Simulation summary

r2SCAN on HSE06 geometries run on wurtzite GaN, oxygen-vacancy pair (O_N–V_Ga), charge +1, spin 3/2, about Cs symmetry, nucleus: Ga with 4 N at 1.93 to 1.94 Å, 1.94 Å from the atom with the most spin, mean of 2 alike (remark: a state with opposed spins is lower; the ground state is unsure) finished: ⁶⁹Ga nuclear quadrupole coupling eQV_zz/h = 9.59 MHz, ∫(ρ↑ − ρ↓) dV over the atom's Voronoi cell = -0.004 electrons